Relaxed structures from a DFT study of these cases:
- a 2-atom Rh cluster on bare hexagonal La2O3(0001)
- a single Rh adatom on bare hexagonal La2O3(0001)
- a 3-atom Rh cluster on bare hexagonal La2O3(0001)
- a 4-atom Rh cluster on bare hexagonal La2O3(0001)
- a 5-atom Rh cluster on bare hexagonal La2O3(0001)
- a 6-atom Rh cluster on bare hexagonal La2O3(0001)

They can include metastable forms and reference structures, such as a clean host or a free molecule. Learned potentials proposed many of the starting structures, and made any amorphous part.

A slab (La36O54Rh6, net moment 8 μB), relaxed in r2SCAN+rVV10 with the first 45 atoms held:
96
Lattice="11.7859 0 0 -5.893 10.2069 0 0 0 28.8" pbc="T T F"
O 1.963 1.133 2
O 5.892 1.133 2
O 9.821 1.133 2
O -0.001 4.536 2
O 3.928 4.536 2
O 7.856 4.536 2
O -1.965 7.938 2
O 1.963 7.938 2
O 5.892 7.938 2
La -0.001 2.267 2.603
La 3.928 2.267 2.603
La 7.856 2.267 2.603
La -1.965 5.67 2.603
La 1.963 5.67 2.603
La 5.892 5.67 2.603
La -3.93 9.072 2.603
La -0.001 9.072 2.603
La 3.928 9.072 2.603
O 3.928 -0.001 4.106
O 7.856 -0.001 4.106
O 11.785 -0.001 4.106
O 1.963 3.401 4.106
O 5.892 3.401 4.106
O 9.821 3.401 4.106
O -0.001 6.804 4.106
O 3.928 6.804 4.106
O 7.856 6.804 4.106
La 1.963 1.133 5.585
La 5.892 1.133 5.585
La 9.821 1.133 5.585
La -0.001 4.536 5.585
La 3.928 4.536 5.585
La 7.856 4.536 5.585
La -1.965 7.938 5.585
La 1.963 7.938 5.585
La 5.892 7.938 5.585
O -0.001 2.267 6.241
O 3.928 2.267 6.241
O 7.856 2.267 6.241
O -1.965 5.67 6.241
O 1.963 5.67 6.241
O 5.892 5.67 6.241
O -3.93 9.072 6.241
O -0.001 9.072 6.241
O 3.928 9.072 6.241
O 5.893 1.108 7.997
O 3.971 4.569 7.98
O 7.803 4.566 7.983
O -1.953 7.948 8.006
O 1.945 7.935 8.039
O 5.907 7.892 7.969
O 1.943 1.13 8.11
O 9.832 1.148 8.139
O 0.001 4.527 8.119
La 0.009 2.28 8.712
La 3.963 2.305 8.675
La 7.806 2.314 8.687
La -2.017 5.678 8.706
La 2.022 5.663 8.703
La 5.885 5.683 8.717
La -3.942 9.018 8.674
La 3.96 9.011 8.678
La -0.007 9.076 8.681
O 3.938 6.871 10.111
O 5.844 3.233 10.215
O 2.318 3.522 10.151
O 9.414 3.592 10.211
O -3.811 6.892 10.21
O 5.895 9.823 10.203
O 3.954 0.011 10.269
O 7.814 0.004 10.259
O -0.083 6.825 10.268
O -0.027 2.302 11.226
La 1.99 1.094 11.472
La 9.744 1.106 11.486
La 0.068 4.62 11.663
La 1.901 7.967 11.702
La 5.835 1.112 11.78
La 3.91 4.521 11.75
La 7.917 4.507 11.844
La -1.938 7.948 11.753
La 5.901 7.949 11.767
O 1.996 5.743 12.232
O 5.911 5.659 12.178
O -0.011 9.081 12.376
O 3.842 8.966 12.52
O 7.741 2.216 12.578
O 3.931 2.278 12.602
O -1.93 5.788 12.617
O -3.873 9.011 12.559
Rh -0.149 2.167 13.69
Rh 2.388 2.254 13.97
Rh -1.577 4.288 13.964
Rh 4.613 10.135 14.047
Rh 1.21 0.006 14.064
Rh 9.125 2.041 14.123

A slab (La36O54Rh6, net moment 6 μB), relaxed in r2SCAN+rVV10 with the first 45 atoms held:
96
Lattice="11.7859 0 0 -5.893 10.2069 0 0 0 28.8" pbc="T T F"
O 1.963 1.133 2
O 5.892 1.133 2
O 9.821 1.133 2
O -0.001 4.536 2
O 3.928 4.536 2
O 7.856 4.536 2
O -1.965 7.938 2
O 1.963 7.938 2
O 5.892 7.938 2
La -0.001 2.267 2.603
La 3.928 2.267 2.603
La 7.856 2.267 2.603
La -1.965 5.67 2.603
La 1.963 5.67 2.603
La 5.892 5.67 2.603
La -3.93 9.072 2.603
La -0.001 9.072 2.603
La 3.928 9.072 2.603
O 3.928 -0.001 4.106
O 7.856 -0.001 4.106
O 11.785 -0.001 4.106
O 1.963 3.401 4.106
O 5.892 3.401 4.106
O 9.821 3.401 4.106
O -0.001 6.804 4.106
O 3.928 6.804 4.106
O 7.856 6.804 4.106
La 1.963 1.133 5.585
La 5.892 1.133 5.585
La 9.821 1.133 5.585
La -0.001 4.536 5.585
La 3.928 4.536 5.585
La 7.856 4.536 5.585
La -1.965 7.938 5.585
La 1.963 7.938 5.585
La 5.892 7.938 5.585
O -0.001 2.267 6.241
O 3.928 2.267 6.241
O 7.856 2.267 6.241
O -1.965 5.67 6.241
O 1.963 5.67 6.241
O 5.892 5.67 6.241
O -3.93 9.072 6.241
O -0.001 9.072 6.241
O 3.928 9.072 6.241
O 9.831 1.084 7.976
O 1.968 1.153 8.012
O 3.94 4.5 8.011
O 2.014 7.97 7.997
O 5.834 7.973 7.998
O 5.858 1.119 8.059
O -0.005 4.531 8.113
O 7.857 4.547 8.111
O -1.956 7.949 8.118
La -0.019 2.217 8.684
La 7.872 2.213 8.687
La 3.911 2.262 8.697
La -1.963 5.683 8.66
La 2.017 5.696 8.688
La 5.857 5.71 8.703
La -3.975 9.09 8.726
La 0.06 9.059 8.724
La 3.924 9.093 8.719
O 7.844 0.085 10.144
O 0.106 0.123 10.239
O 9.774 2.992 10.223
O 0.435 6.906 10.204
O 7.434 7.032 10.236
O 3.798 0.019 10.286
O 1.969 3.426 10.29
O 5.916 3.415 10.289
O 3.929 6.577 10.279
O -1.99 5.714 11.021
La 7.886 4.504 11.525
La 0.014 4.559 11.459
La 5.823 1.135 11.711
La -1.954 7.967 11.7
La 9.816 1.122 11.766
La 1.948 1.166 11.801
La 3.923 4.52 11.815
La 1.927 7.91 11.813
La 5.941 7.887 11.861
O 3.939 9.041 12.175
O -0.01 9.114 12.249
O 3.913 2.27 12.357
O 7.765 2.101 12.61
O -0.022 2.291 12.591
O 5.876 5.574 12.643
O 2.008 5.671 12.68
O -3.939 9.209 12.663
Rh -1.024 3.494 13.964
Rh -3.581 7.681 13.994
Rh 8.393 3.282 14.105
Rh 0.52 5.387 14.06
Rh 7.263 5.432 14.161
Rh -1.881 5.917 14.235

A slab (La36O54Rh6, net moment 8 μB), relaxed in r2SCAN+rVV10 with the first 45 atoms held:
96
Lattice="11.7859 0 0 -5.893 10.2069 0 0 0 28.8" pbc="T T F"
O 1.963 1.133 2
O 5.892 1.133 2
O 9.821 1.133 2
O -0.001 4.536 2
O 3.928 4.536 2
O 7.856 4.536 2
O -1.965 7.938 2
O 1.963 7.938 2
O 5.892 7.938 2
La -0.001 2.267 2.603
La 3.928 2.267 2.603
La 7.856 2.267 2.603
La -1.965 5.67 2.603
La 1.963 5.67 2.603
La 5.892 5.67 2.603
La -3.93 9.072 2.603
La -0.001 9.072 2.603
La 3.928 9.072 2.603
O 3.928 -0.001 4.106
O 7.856 -0.001 4.106
O 11.785 -0.001 4.106
O 1.963 3.401 4.106
O 5.892 3.401 4.106
O 9.821 3.401 4.106
O -0.001 6.804 4.106
O 3.928 6.804 4.106
O 7.856 6.804 4.106
La 1.963 1.133 5.585
La 5.892 1.133 5.585
La 9.821 1.133 5.585
La -0.001 4.536 5.585
La 3.928 4.536 5.585
La 7.856 4.536 5.585
La -1.965 7.938 5.585
La 1.963 7.938 5.585
La 5.892 7.938 5.585
O -0.001 2.267 6.241
O 3.928 2.267 6.241
O 7.856 2.267 6.241
O -1.965 5.67 6.241
O 1.963 5.67 6.241
O 5.892 5.67 6.241
O -3.93 9.072 6.241
O -0.001 9.072 6.241
O 3.928 9.072 6.241
O 5.94 1.143 7.972
O 9.766 1.165 7.988
O 7.848 4.478 7.988
O 0.026 4.55 8
O 3.919 4.557 8.044
O 1.961 7.923 8.011
O 1.958 1.111 8.131
O 5.905 7.94 8.118
O -1.976 7.957 8.118
La -0.06 2.287 8.687
La 3.992 2.271 8.679
La 7.841 2.262 8.719
La -1.978 5.619 8.679
La 5.925 5.625 8.709
La 1.959 5.675 8.686
La -3.94 9.06 8.714
La 0.041 9.109 8.676
La 3.899 9.111 8.71
O 5.818 3.356 10.123
O 4.261 0.192 10.21
O 11.43 0.266 10.206
O -1.828 3.527 10.227
O 7.933 6.428 10.161
O 1.948 10.063 10.207
O 1.947 3.41 10.254
O -0.007 6.775 10.264
O 3.882 6.88 10.262
O -3.97 9.074 11.233
La 1.945 1.209 11.488
La -1.917 7.931 11.466
La 3.88 4.558 11.703
La 5.853 7.832 11.68
La 5.886 1.122 11.765
La 9.879 1.103 11.837
La -0.016 4.593 11.781
La 7.861 4.567 11.76
La 1.974 7.915 11.753
O 7.875 2.26 12.162
O 5.842 5.602 12.25
O 1.957 5.671 12.348
O 3.978 2.393 12.539
O -0.015 2.398 12.587
O -1.968 5.661 12.605
O 3.843 8.988 12.612
O 0.085 9.051 12.558
Rh -3.91 9.251 13.69
Rh 5.326 9.453 13.948
Rh -2.733 7.008 13.969
Rh 3.373 1.131 14.066
Rh 0.854 1.302 14.119
Rh -1.353 9.138 14.071

A slab (La36O54Rh6, net moment 6 μB), relaxed in r2SCAN+rVV10 with the first 45 atoms held:
96
Lattice="11.7859 0 0 -5.893 10.2069 0 0 0 28.8" pbc="T T F"
O 1.963 1.133 2
O 5.892 1.133 2
O 9.821 1.133 2
O -0.001 4.536 2
O 3.928 4.536 2
O 7.856 4.536 2
O -1.965 7.938 2
O 1.963 7.938 2
O 5.892 7.938 2
La -0.001 2.267 2.603
La 3.928 2.267 2.603
La 7.856 2.267 2.603
La -1.965 5.67 2.603
La 1.963 5.67 2.603
La 5.892 5.67 2.603
La -3.93 9.072 2.603
La -0.001 9.072 2.603
La 3.928 9.072 2.603
O 3.928 -0.001 4.106
O 7.856 -0.001 4.106
O 11.785 -0.001 4.106
O 1.963 3.401 4.106
O 5.892 3.401 4.106
O 9.821 3.401 4.106
O -0.001 6.804 4.106
O 3.928 6.804 4.106
O 7.856 6.804 4.106
La 1.963 1.133 5.585
La 5.892 1.133 5.585
La 9.821 1.133 5.585
La -0.001 4.536 5.585
La 3.928 4.536 5.585
La 7.856 4.536 5.585
La -1.965 7.938 5.585
La 1.963 7.938 5.585
La 5.892 7.938 5.585
O -0.001 2.267 6.241
O 3.928 2.267 6.241
O 7.856 2.267 6.241
O -1.965 5.67 6.241
O 1.963 5.67 6.241
O 5.892 5.67 6.241
O -3.93 9.072 6.241
O -0.001 9.072 6.241
O 3.928 9.072 6.241
O 9.807 1.117 8.042
O -0.036 4.57 7.972
O 7.907 4.561 7.985
O -1.962 7.876 7.988
O 1.972 7.947 8.01
O 5.865 7.951 8
O 1.984 1.14 8.139
O 5.885 1.139 8.123
O 3.921 4.524 8.103
La -0.037 2.32 8.683
La 3.946 2.274 8.706
La 7.883 2.32 8.707
La -1.956 5.654 8.721
La 1.915 5.684 8.673
La 5.943 5.683 8.683
La -3.917 9.003 8.687
La -0.018 9.023 8.71
La 3.926 9.062 8.687
O -1.897 3.358 10.114
O 1.643 3.613 10.203
O 6.185 3.665 10.159
O 0.135 6.843 10.221
O 7.696 6.87 10.229
O -2.023 9.752 10.221
O 3.931 6.818 10.273
O 1.935 10.124 10.271
O 5.879 10.168 10.257
O 3.963 2.226 11.204
La 1.934 1.062 11.47
La 3.901 4.577 11.482
La 5.998 1.141 11.668
La 9.812 1.073 11.7
La 0.012 4.548 11.756
La 7.814 4.52 11.771
La 1.982 7.945 11.761
La 5.845 7.912 11.799
La -1.974 7.988 11.844
O -1.973 5.679 12.159
O 7.93 2.249 12.258
O 3.917 9.064 12.359
O -0.141 2.255 12.522
O 1.934 5.748 12.612
O 5.912 5.695 12.608
O -4.042 9.001 12.622
O 0.104 9.012 12.61
Rh 3.795 2.206 13.695
Rh 1.271 2.296 13.943
Rh 2.537 4.423 14.048
Rh 5.066 4.409 13.97
Rh -0.986 10.096 13.953
Rh 2.441 0.081 14.111

A slab (La36O54Rh6, net moment 4 μB), relaxed in r2SCAN+rVV10 with the first 45 atoms held:
96
Lattice="11.7859 0 0 -5.893 10.2069 0 0 0 28.8" pbc="T T F"
O 1.963 1.133 2
O 5.892 1.133 2
O 9.821 1.133 2
O -0.001 4.536 2
O 3.928 4.536 2
O 7.856 4.536 2
O -1.965 7.938 2
O 1.963 7.938 2
O 5.892 7.938 2
La -0.001 2.267 2.603
La 3.928 2.267 2.603
La 7.856 2.267 2.603
La -1.965 5.67 2.603
La 1.963 5.67 2.603
La 5.892 5.67 2.603
La -3.93 9.072 2.603
La -0.001 9.072 2.603
La 3.928 9.072 2.603
O 3.928 -0.001 4.106
O 7.856 -0.001 4.106
O 11.785 -0.001 4.106
O 1.963 3.401 4.106
O 5.892 3.401 4.106
O 9.821 3.401 4.106
O -0.001 6.804 4.106
O 3.928 6.804 4.106
O 7.856 6.804 4.106
La 1.963 1.133 5.585
La 5.892 1.133 5.585
La 9.821 1.133 5.585
La -0.001 4.536 5.585
La 3.928 4.536 5.585
La 7.856 4.536 5.585
La -1.965 7.938 5.585
La 1.963 7.938 5.585
La 5.892 7.938 5.585
O -0.001 2.267 6.241
O 3.928 2.267 6.241
O 7.856 2.267 6.241
O -1.965 5.67 6.241
O 1.963 5.67 6.241
O 5.892 5.67 6.241
O -3.93 9.072 6.241
O -0.001 9.072 6.241
O 3.928 9.072 6.241
O 5.926 1.171 7.973
O 9.782 1.166 7.963
O 0.024 4.535 8.034
O 3.923 4.536 7.991
O 7.84 4.486 7.974
O 1.975 7.911 8.044
O 1.965 1.127 8.113
O 5.899 7.935 8.124
O -1.981 7.95 8.169
La -0.061 2.259 8.692
La 3.971 2.279 8.691
La 7.866 2.259 8.717
La -1.999 5.596 8.685
La 5.903 5.618 8.693
La 1.983 5.651 8.68
La -3.956 9.089 8.725
La 0.05 9.143 8.684
La 3.903 9.141 8.688
O 11.475 0.182 10.097
O -1.947 3.448 10.134
O 1.968 10.194 10.085
O 4.271 0.205 10.2
O 7.854 6.385 10.212
O 2.089 3.421 10.291
O 5.739 3.479 10.294
O 3.958 6.668 10.295
O 0.049 6.753 10.267
O -3.977 9.085 11.23
La -1.871 7.912 11.442
La 1.927 1.24 11.588
La 5.774 7.904 11.57
La 9.826 1.125 11.722
La 0.058 4.535 11.728
La 2.019 7.847 11.694
La 5.841 1.148 11.808
La 3.922 4.51 11.819
La 7.847 4.574 11.814
O 7.845 2.279 12.212
O 3.901 9.048 12.247
O -0.003 2.293 12.268
O 1.987 5.642 12.398
O 0.178 9.053 12.408
O -1.867 5.563 12.508
O 3.873 2.287 12.688
O 5.82 5.67 12.709
Rh -3.802 8.948 13.373
Rh 3.528 0.698 13.986
Rh -2.441 6.823 14.028
Rh 6.902 6.779 14
Rh -0.934 8.827 14.117
Rh -2.843 8.826 15.594

A slab (La36O54Rh6, net moment 4 μB), relaxed in r2SCAN+rVV10 with the first 45 atoms held:
96
Lattice="11.7859 0 0 -5.893 10.2069 0 0 0 28.8" pbc="T T F"
O 1.963 1.133 2
O 5.892 1.133 2
O 9.821 1.133 2
O -0.001 4.536 2
O 3.928 4.536 2
O 7.856 4.536 2
O -1.965 7.938 2
O 1.963 7.938 2
O 5.892 7.938 2
La -0.001 2.267 2.603
La 3.928 2.267 2.603
La 7.856 2.267 2.603
La -1.965 5.67 2.603
La 1.963 5.67 2.603
La 5.892 5.67 2.603
La -3.93 9.072 2.603
La -0.001 9.072 2.603
La 3.928 9.072 2.603
O 3.928 -0.001 4.106
O 7.856 -0.001 4.106
O 11.785 -0.001 4.106
O 1.963 3.401 4.106
O 5.892 3.401 4.106
O 9.821 3.401 4.106
O -0.001 6.804 4.106
O 3.928 6.804 4.106
O 7.856 6.804 4.106
La 1.963 1.133 5.585
La 5.892 1.133 5.585
La 9.821 1.133 5.585
La -0.001 4.536 5.585
La 3.928 4.536 5.585
La 7.856 4.536 5.585
La -1.965 7.938 5.585
La 1.963 7.938 5.585
La 5.892 7.938 5.585
O -0.001 2.267 6.241
O 3.928 2.267 6.241
O 7.856 2.267 6.241
O -1.965 5.67 6.241
O 1.963 5.67 6.241
O 5.892 5.67 6.241
O -3.93 9.072 6.241
O -0.001 9.072 6.241
O 3.928 9.072 6.241
O 1.951 1.107 8.043
O 0.038 4.568 7.963
O 3.893 4.575 7.973
O -1.991 7.939 8.037
O 1.98 7.888 7.974
O 5.897 7.938 7.991
O 9.814 1.13 8.122
O 7.854 4.529 8.114
O 5.908 1.145 8.169
La 0.023 2.335 8.688
La 3.875 2.338 8.682
La 7.884 2.283 8.724
La -1.905 5.662 8.691
La 1.953 5.662 8.718
La 5.847 5.682 8.692
La 0.034 8.999 8.685
La 3.918 9.02 8.693
La -3.95 9.055 8.68
O 1.96 3.388 10.09
O -1.657 3.584 10.095
O -0.02 6.849 10.132
O 5.541 3.604 10.206
O 1.972 9.786 10.21
O 7.73 6.822 10.292
O 4.083 6.881 10.296
O 5.86 10.074 10.294
O -2.018 10.164 10.27
O 7.902 2.282 11.228
La 5.789 1.115 11.446
La 9.935 1.099 11.569
La 7.891 4.643 11.587
La 1.905 1.044 11.697
La -0.007 4.528 11.722
La -2.027 7.938 11.725
La 3.975 4.551 11.812
La 5.894 7.911 11.824
La 1.971 7.981 11.818
O 0.022 2.244 12.248
O 1.972 5.683 12.213
O -1.965 5.696 12.268
O 3.744 2.25 12.423
O -3.955 9.044 12.396
O -0.104 8.971 12.502
O 5.945 5.688 12.693
O 3.996 9.073 12.712
Rh 7.729 2.144 13.372
Rh 6.363 0.02 14.03
Rh 6.292 4.101 13.99
Rh 2.915 10.182 14.007
Rh 4.863 2.03 14.132
Rh 6.782 2.017 15.598

A slab (La36O54Rh6, net moment 4 μB), relaxed in PBEsol with the first 45 atoms held:
96
Lattice="11.7859 0 0 -5.893 10.2069 0 0 0 28.8" pbc="T T F"
O 1.963 1.133 2
O 5.892 1.133 2
O 9.821 1.133 2
O -0.001 4.536 2
O 3.928 4.536 2
O 7.856 4.536 2
O -1.965 7.938 2
O 1.963 7.938 2
O 5.892 7.938 2
La -0.001 2.267 2.603
La 3.928 2.267 2.603
La 7.856 2.267 2.603
La -1.965 5.67 2.603
La 1.963 5.67 2.603
La 5.892 5.67 2.603
La -3.93 9.072 2.603
La -0.001 9.072 2.603
La 3.928 9.072 2.603
O 3.928 -0.001 4.106
O 7.856 -0.001 4.106
O 11.785 -0.001 4.106
O 1.963 3.401 4.106
O 5.892 3.401 4.106
O 9.821 3.401 4.106
O -0.001 6.804 4.106
O 3.928 6.804 4.106
O 7.856 6.804 4.106
La 1.963 1.133 5.585
La 5.892 1.133 5.585
La 9.821 1.133 5.585
La -0.001 4.536 5.585
La 3.928 4.536 5.585
La 7.856 4.536 5.585
La -1.965 7.938 5.585
La 1.963 7.938 5.585
La 5.892 7.938 5.585
O -0.001 2.267 6.241
O 3.928 2.267 6.241
O 7.856 2.267 6.241
O -1.965 5.67 6.241
O 1.963 5.67 6.241
O 5.892 5.67 6.241
O -3.93 9.072 6.241
O -0.001 9.072 6.241
O 3.928 9.072 6.241
O 5.946 1.14 7.944
O 9.757 1.168 7.963
O 7.859 4.474 7.958
O 0.028 4.552 7.964
O 3.919 4.563 8.02
O 1.96 7.921 7.972
O 1.953 1.119 8.107
O -1.968 7.95 8.075
O 5.896 7.935 8.114
La 4.002 2.274 8.649
La 0.039 9.108 8.646
La -0.071 2.296 8.66
La 7.829 2.267 8.681
La -1.969 5.616 8.651
La 5.936 5.605 8.671
La 1.951 5.681 8.653
La -3.928 9.06 8.653
La 3.878 9.116 8.678
O 5.826 3.355 10.017
O 4.28 0.199 10.143
O 7.956 6.391 10.113
O 11.38 0.294 10.173
O 1.931 3.449 10.223
O -1.763 3.559 10.195
O 0.001 6.784 10.244
O 3.829 6.895 10.242
O 1.924 9.995 10.178
O -3.992 9.061 11.098
La 1.944 1.207 11.39
La -1.917 7.927 11.396
La 5.828 7.817 11.538
La 3.853 4.589 11.62
La 5.895 1.125 11.69
La 7.872 4.574 11.697
La 1.954 7.93 11.725
La 9.908 1.096 11.809
La -0.005 4.585 11.75
O 7.899 2.259 12.006
O 5.837 5.602 12.119
O 1.951 5.694 12.289
O 4.011 2.426 12.439
O 0.038 9.096 12.546
O 0.036 2.386 12.572
O -1.977 5.62 12.59
O 3.844 8.984 12.591
Rh -3.928 9.161 13.466
Rh 3.366 1.175 13.823
Rh 5.405 9.362 13.822
Rh -2.631 7.054 13.867
Rh -1.438 9.193 13.912
Rh 0.853 1.174 13.986

A slab (La36O54Rh6, net moment 4 μB), relaxed in rev-vdW-DF2 with the first 45 atoms held:
96
Lattice="11.7859 0 0 -5.893 10.2069 0 0 0 28.8" pbc="T T F"
O 1.963 1.133 2
O 5.892 1.133 2
O 9.821 1.133 2
O -0.001 4.536 2
O 3.928 4.536 2
O 7.856 4.536 2
O -1.965 7.938 2
O 1.963 7.938 2
O 5.892 7.938 2
La -0.001 2.267 2.603
La 3.928 2.267 2.603
La 7.856 2.267 2.603
La -1.965 5.67 2.603
La 1.963 5.67 2.603
La 5.892 5.67 2.603
La -3.93 9.072 2.603
La -0.001 9.072 2.603
La 3.928 9.072 2.603
O 3.928 -0.001 4.106
O 7.856 -0.001 4.106
O 11.785 -0.001 4.106
O 1.963 3.401 4.106
O 5.892 3.401 4.106
O 9.821 3.401 4.106
O -0.001 6.804 4.106
O 3.928 6.804 4.106
O 7.856 6.804 4.106
La 1.963 1.133 5.585
La 5.892 1.133 5.585
La 9.821 1.133 5.585
La -0.001 4.536 5.585
La 3.928 4.536 5.585
La 7.856 4.536 5.585
La -1.965 7.938 5.585
La 1.963 7.938 5.585
La 5.892 7.938 5.585
O -0.001 2.267 6.241
O 3.928 2.267 6.241
O 7.856 2.267 6.241
O -1.965 5.67 6.241
O 1.963 5.67 6.241
O 5.892 5.67 6.241
O -3.93 9.072 6.241
O -0.001 9.072 6.241
O 3.928 9.072 6.241
O 5.942 1.144 7.98
O 9.762 1.163 7.995
O 0.024 4.55 8.009
O 7.858 4.476 7.988
O 1.959 7.925 8.016
O 1.956 1.125 8.141
O 3.92 4.559 8.057
O -1.964 7.945 8.113
O 5.891 7.935 8.142
La -0.066 2.289 8.708
La 3.994 2.273 8.696
La 7.839 2.267 8.725
La -1.975 5.617 8.698
La 5.934 5.614 8.713
La 1.952 5.679 8.699
La -3.928 9.061 8.693
La 0.033 9.109 8.693
La 3.885 9.114 8.725
O 5.84 3.364 10.13
O 4.28 0.201 10.222
O 7.943 6.386 10.187
O 11.381 0.281 10.251
O 1.932 3.438 10.295
O -1.802 3.523 10.272
O -0.001 6.789 10.32
O 3.842 6.881 10.307
O 1.929 10.038 10.262
O -3.984 9.063 11.117
La 1.947 1.183 11.518
La -1.939 7.935 11.518
La 5.847 7.843 11.647
La 3.866 4.593 11.728
La 5.901 1.129 11.791
La -0.006 4.582 11.845
La 7.855 4.563 11.802
La 1.947 7.927 11.82
La 9.891 1.103 11.905
O 7.891 2.259 12.217
O 5.838 5.624 12.277
O 1.947 5.693 12.419
O 3.998 2.417 12.552
O 0.027 9.084 12.648
O 0.044 2.375 12.675
O -1.979 5.635 12.687
O 3.849 8.98 12.69
Rh -3.934 9.158 13.724
Rh 3.385 1.193 14.005
Rh -2.634 7.024 14.049
Rh 5.371 9.373 13.998
Rh -1.419 9.186 14.09
Rh 0.833 1.202 14.173

A slab (La36O54Rh6, net moment 4 μB), relaxed in PBEsol with the first 45 atoms held:
96
Lattice="11.7859 0 0 -5.893 10.2069 0 0 0 28.8" pbc="T T F"
O 1.963 1.133 2
O 5.892 1.133 2
O 9.821 1.133 2
O -0.001 4.536 2
O 3.928 4.536 2
O 7.856 4.536 2
O -1.965 7.938 2
O 1.963 7.938 2
O 5.892 7.938 2
La -0.001 2.267 2.603
La 3.928 2.267 2.603
La 7.856 2.267 2.603
La -1.965 5.67 2.603
La 1.963 5.67 2.603
La 5.892 5.67 2.603
La -3.93 9.072 2.603
La -0.001 9.072 2.603
La 3.928 9.072 2.603
O 3.928 -0.001 4.106
O 7.856 -0.001 4.106
O 11.785 -0.001 4.106
O 1.963 3.401 4.106
O 5.892 3.401 4.106
O 9.821 3.401 4.106
O -0.001 6.804 4.106
O 3.928 6.804 4.106
O 7.856 6.804 4.106
La 1.963 1.133 5.585
La 5.892 1.133 5.585
La 9.821 1.133 5.585
La -0.001 4.536 5.585
La 3.928 4.536 5.585
La 7.856 4.536 5.585
La -1.965 7.938 5.585
La 1.963 7.938 5.585
La 5.892 7.938 5.585
O -0.001 2.267 6.241
O 3.928 2.267 6.241
O 7.856 2.267 6.241
O -1.965 5.67 6.241
O 1.963 5.67 6.241
O 5.892 5.67 6.241
O -3.93 9.072 6.241
O -0.001 9.072 6.241
O 3.928 9.072 6.241
O 0.037 4.561 7.928
O 3.892 4.585 7.946
O 1.988 7.883 7.945
O 1.946 1.105 8.008
O -1.992 7.946 8.012
O 5.901 7.935 7.961
O 9.823 1.123 8.094
O 7.846 4.54 8.092
O 5.902 1.138 8.182
La 3.853 2.358 8.647
La -3.953 9.06 8.645
La 0.028 2.341 8.658
La 7.897 2.288 8.668
La -1.893 5.663 8.657
La 1.936 5.655 8.687
La 5.842 5.689 8.67
La 0.05 8.97 8.655
La 3.926 9.014 8.666
O 1.949 3.387 9.998
O -1.644 3.596 10.039
O -0.029 6.81 10.006
O 5.483 3.63 10.178
O 2.004 9.733 10.172
O -2.083 10.164 10.246
O 7.717 6.837 10.282
O 4.144 6.922 10.293
O 5.856 10.043 10.285
O 7.879 2.278 11.08
La 5.76 1.109 11.295
La 9.935 1.104 11.499
La 7.911 4.644 11.512
La -0.003 4.533 11.635
La -2.063 7.941 11.647
La 1.904 1.032 11.654
La 4 4.549 11.785
La 5.893 7.921 11.795
La 2.018 8.006 11.788
O 0.023 2.254 12.138
O 1.987 5.693 12.085
O -1.952 5.706 12.161
O 3.707 2.264 12.416
O -0.107 8.949 12.367
O -3.954 9.045 12.359
O 5.967 5.678 12.688
O 4.006 9.116 12.714
Rh 7.72 2.131 13.199
Rh 0.533 10.185 13.833
Rh 5.064 2.062 13.907
Rh 6.42 4.115 13.923
Rh 8.838 0.067 14.002
Rh 7.021 1.797 15.464

A slab (La36O54Rh6, net moment 4 μB), relaxed in rev-vdW-DF2 with the first 45 atoms held:
96
Lattice="11.7859 0 0 -5.893 10.2069 0 0 0 28.8" pbc="T T F"
O 1.963 1.133 2
O 5.892 1.133 2
O 9.821 1.133 2
O -0.001 4.536 2
O 3.928 4.536 2
O 7.856 4.536 2
O -1.965 7.938 2
O 1.963 7.938 2
O 5.892 7.938 2
La -0.001 2.267 2.603
La 3.928 2.267 2.603
La 7.856 2.267 2.603
La -1.965 5.67 2.603
La 1.963 5.67 2.603
La 5.892 5.67 2.603
La -3.93 9.072 2.603
La -0.001 9.072 2.603
La 3.928 9.072 2.603
O 3.928 -0.001 4.106
O 7.856 -0.001 4.106
O 11.785 -0.001 4.106
O 1.963 3.401 4.106
O 5.892 3.401 4.106
O 9.821 3.401 4.106
O -0.001 6.804 4.106
O 3.928 6.804 4.106
O 7.856 6.804 4.106
La 1.963 1.133 5.585
La 5.892 1.133 5.585
La 9.821 1.133 5.585
La -0.001 4.536 5.585
La 3.928 4.536 5.585
La 7.856 4.536 5.585
La -1.965 7.938 5.585
La 1.963 7.938 5.585
La 5.892 7.938 5.585
O -0.001 2.267 6.241
O 3.928 2.267 6.241
O 7.856 2.267 6.241
O -1.965 5.67 6.241
O 1.963 5.67 6.241
O 5.892 5.67 6.241
O -3.93 9.072 6.241
O -0.001 9.072 6.241
O 3.928 9.072 6.241
O 1.947 1.108 8.047
O 0.037 4.566 7.965
O 3.894 4.577 7.978
O -1.988 7.941 8.043
O 1.982 7.888 7.979
O 5.898 7.934 8
O 9.819 1.127 8.129
O 7.85 4.535 8.124
O 5.904 1.142 8.196
La 0.023 2.339 8.699
La 3.866 2.344 8.691
La 7.889 2.285 8.725
La -1.901 5.663 8.7
La 1.95 5.66 8.728
La 5.844 5.682 8.71
La 0.039 8.989 8.698
La 3.92 9.018 8.708
La -3.95 9.056 8.691
O 1.955 3.398 10.099
O -1.652 3.594 10.11
O -0.017 6.838 10.136
O 5.514 3.614 10.239
O 1.993 9.762 10.238
O 7.73 6.827 10.33
O 4.09 6.882 10.337
O 5.86 10.058 10.33
O -2.049 10.154 10.296
O 7.885 2.278 11.201
La 5.774 1.119 11.436
La 9.923 1.098 11.598
La 7.902 4.637 11.612
La 1.897 1.036 11.739
La -0.005 4.528 11.749
La -2.038 7.938 11.757
La 3.979 4.545 11.862
La 5.895 7.909 11.871
La 1.986 7.983 11.862
O 0.015 2.246 12.277
O -1.959 5.699 12.304
O 1.976 5.685 12.262
O 3.718 2.25 12.479
O -3.958 9.037 12.461
O -0.101 8.979 12.516
O 5.958 5.678 12.766
O 4 9.079 12.785
Rh 7.741 2.141 13.369
Rh 6.413 0.004 14.048
Rh 8.854 0.014 14.118
Rh 4.979 2.043 14.095
Rh 6.359 4.11 14.074
Rh 6.952 1.916 15.65
